Simulation summary

At the HSE06 hybrid DFT level, GeO<sub>4</sub>Ti in P2/c shows a calculated smallest direct gap of 4.25 eV and a calculated E<sub>g</sub> (with SOC) of 3.94 eV. According to HSE06 hybrid DFT, aluminum oxide (Al<sub>2</sub>O<sub>3</sub>) in Pm has a calculated smallest direct gap of 4.72 eV. In the lab, Al2O3 (sapphire, R-3c) shows a band gap of 9.0 eV (300 K). According to HSE06 hybrid DFT, silver aluminum vanadium oxide (Ag<sub>3</sub>Al<sub>2</sub>V<sub>3</sub>O<sub>12</sub>) in Ia-3d has a calculated smallest direct gap of 3.47 eV and a calculated E<sub>g</sub> (with SOC) of 3.40 eV. According to HSE06 hybrid DFT, potassium niobium oxide (KNbO<sub>3</sub>) in P4mm has a calculated smallest direct gap of 3.83 eV and a calculated E<sub>g</sub> (with SOC) of 2.90 eV. According to HSE06 hybrid DFT, bismuth oxide (Bi<sub>2</sub>O<sub>3</sub>) in P-1 has a calculated smallest direct gap of 3.60 eV. Experiment gives Bi2O3 (β, tetragonal, P-421c) a band gap of 2.58 eV. According to HSE06+D3, cinnabar-type HgSe in P3<sub>2</sub>21 has a calculated smallest direct gap of 1.35 eV, a calculated E<sub>g</sub> (with SOC) of 1.23 eV, a crystal density of 9.29 g/cm3 and an E<sub>hull</sub> (compound itself excluded from the hull) of -163 meV per atom. Experimentally, HgSe (F-43m) has a band gap of 0.0 eV (zero-gap material). Experimentally, HgSe (tiemannite, F-43m) has a density of 8.266 g/cm³. At the HSE06 hybrid DFT level, Cs<sub>6</sub>F<sub>7</sub>O<sub>11</sub>SbTe<sub>5</sub> in P1 shows a calculated smallest direct gap of 4.95 eV and a calculated E<sub>g</sub> (with SOC) of 4.91 eV. At the HSE06 hybrid DFT level, Sr2Ca2Be3(SO4)F12 in P1 shows a calculated smallest direct gap of 8.50 eV. At the HSE06 hybrid DFT level, monoclinic NbO<sub>5</sub>P in P2<sub>1</sub>/c shows a calculated smallest direct gap of 4.10 eV and a calculated E<sub>g</sub> (with SOC) of 4.10 eV. According to r2SCAN+rVV10, Al<sub>2</sub>As<sub>4</sub>GeZn in I-4 has a calculated smallest direct gap of 1.13 eV. According to r2SCAN0, BaMgH3Br in Pnma has a calculated smallest direct gap of 5.41 eV, a crystal density of 3.78 g/cm3 and an E<sub>hull</sub> (compound itself excluded from the hull) of 61 meV per atom. According to HSE06 hybrid DFT, lithium strontium bromide (Li<sub>2</sub>SrBr<sub>4</sub>) in C2/m has a calculated smallest direct gap of 5.80 eV. At the r2SCAN meta-GGA level, ordered In<sub>0.5</sub>Ga<sub>1.5</sub>GeS in C2 shows a calculated smallest direct gap of 0.86 eV. According to HSE06 hybrid DFT, CaGd<sub>2</sub>HfKO<sub>8</sub>Sc in P-42<sub>1</sub>m has a calculated smallest direct gap of 4.70 eV. At the HSE06 hybrid DFT level, AsBiO<sub>5</sub> in C2/c shows a calculated smallest direct gap of 2.39 eV and a calculated E<sub>g</sub> (with SOC) of 2.42 eV. At the r2SCAN+rVV10 level, intermetallic Cs<sub>2</sub>In<sub>2</sub>Al in Immm shows a calculated smallest direct gap of 0.40 eV. At the HSE06 hybrid DFT level, LiMgScTeO6 in R3 shows a calculated smallest direct gap of 5.66 eV. According to HSE06 hybrid DFT, tetragonal Li2CeCl6 in P4_2/mnm has a calculated smallest direct gap of 2.72 eV and a calculated E<sub>g</sub> (with SOC) of 2.59 eV. At the r2SCAN+rVV10 level, Be<sub>2</sub>N<sub>3</sub>P in Cmc2<sub>1</sub> shows a calculated smallest direct gap of 5.66 eV. According to HSE06+D3, bismuth indium fluoride (BiInF<sub>8</sub>) in C2/c has a calculated smallest direct gap of 5.10 eV, a calculated E<sub>g</sub> (with SOC) of 5.14 eV, a crystal density of 4.62 g/cm3 and an E<sub>hull</sub> (compound itself excluded from the hull) of 7 meV per atom. At the HSE06 hybrid DFT level, As<sub>2</sub>Ca<sub>3</sub>Ga<sub>2</sub>S<sub>2</sub> in P6<sub>3</sub>/mmc shows a calculated smallest direct gap of 1.70 eV and a calculated E<sub>g</sub> (with SOC) of 1.44 eV. According to r2SCAN+U, MgNiO<sub>4</sub>Si in Imma has a calculated smallest direct gap of 3.91 eV. According to HSE06 hybrid DFT, lanthanum indium oxide (La<sub>3</sub>InO<sub>6</sub>) in Cmc2<sub>1</sub> has a calculated smallest direct gap of 4.42 eV and a calculated E<sub>g</sub> (with SOC) of 4.24 eV. At the HSE06 hybrid DFT level, ordered GdGa<sub>0.5</sub>Al<sub>0.5</sub>O<sub>3</sub> in P2<sub>1</sub>/c shows a calculated smallest direct gap of 6.82 eV, a crystal density of 7.80 g/cm3 and an E<sub>hull</sub> (compound itself excluded from the hull) of 24 meV per atom. According to HSE06 hybrid DFT, yttrium platinum niobium oxide (YPtNbO<sub>6</sub>) in Pna2<sub>1</sub> has a calculated smallest direct gap of 2.84 eV. At the HSE06 hybrid DFT level, ordered In<sub>0.25</sub>Ga<sub>0.25</sub>Al<sub>0.5</sub>N in I-4 shows a calculated smallest direct gap of 3.35 eV, a calculated E<sub>g</sub> (with SOC) of 3.34 eV, a crystal density of 5.21 g/cm3 and an E<sub>hull</sub> (compound itself excluded from the hull) of 66 meV per atom. According to HSE06 hybrid DFT, Ca<sub>3</sub>Ga<sub>6</sub>MgO<sub>14</sub> in R3m has a calculated smallest direct gap of 4.29 eV, a calculated E<sub>g</sub> (with SOC) of 4.28 eV, a crystal density of 3.59 g/cm3 and an E<sub>hull</sub> (compound itself excluded from the hull) of 51 meV per atom. According to HSE06 hybrid DFT, PPtSb in P2<sub>1</sub>3 has a calculated smallest direct gap of 1.21 eV, a calculated E<sub>g</sub> (with SOC) of 0.79 eV, a crystal density of 10.26 g/cm3 and an E<sub>hull</sub> (compound itself excluded from the hull) of 85 meV per atom. At the HSE06 hybrid DFT level, aluminum tantalum oxide (AlTa<sub>2</sub>O<sub>6</sub>) in P4<sub>2</sub>/mnm shows a calculated smallest direct gap of 1.54 eV. At the HSE06 hybrid DFT level, O<sub>4</sub>SSn in Pnma shows a calculated smallest direct gap of 5.41 eV. At the r2SCANh level, lithium molybdenum nitride (Li<sub>2</sub>MoN<sub>2</sub>) in P6<sub>3</sub>/mmc shows a calculated smallest direct gap of 2.43 eV, a calculated E<sub>g</sub> (with SOC) of 1.07 eV, a crystal density of 5.32 g/cm3 and an E<sub>hull</sub> (compound itself excluded from the hull) of 16 meV per atom. At the HSE06 hybrid DFT level, CaFeLaMgO<sub>6</sub> in Pc shows a calculated smallest direct gap of 2.64 eV.